Computed values

Formula, Symmetry, System, Functional, Wavenumber below which vibrational modes carry 50% of the heat current [1/cm], Wavenumber below which vibrational modes carry 90% of the heat current [1/cm]
rhodium diarsenide (RhAs₂), #14, at T = 300 K, DFT (r2SCAN), 85, 177